formula & symmetry & system & functional & remark & result \\
\hline
YMn2Ga2C & P4/mmm, tetragonal & -3% uniaxial strain along [100], other dimensions held & DFT-PBEsol & - & density of electronic states g(E) within roughly 0.2 eV on either side of the Fermi level 0.541 states/eV per atom; degree of spin polarisation around E_F -17.30 %; maximum site-projected spin moment 0.974 μB; energy relative to the unstrained structure 15.21 meV per atom; applied uniaxial stress (σ > 0 for tension) -12.42 GPa \\
V3Cu & Cmmm & - & DFT-HSE06 & - & density of electronic states g(E) within roughly 0.2 eV on either side of the Fermi level 0.664 states/eV per atom; mean Fermi speed 4.111 10⁵ m/s \\
Mg2Ni3Si & R-3m, rhombohedral & - & revTPSS & - & density of electronic states g(E) within roughly 0.2 eV on either side of the Fermi level 0.381 states/eV per atom \\
TiNb2Co & Imm2 & on the lattice of TiMo2Co & DFT-PBEsol & doubtful: the cells may be in different spin or electronic states, so their differences needn't come from the stated change & density of electronic states g(E) within roughly 0.2 eV on either side of the Fermi level 1.124 states/eV per atom \\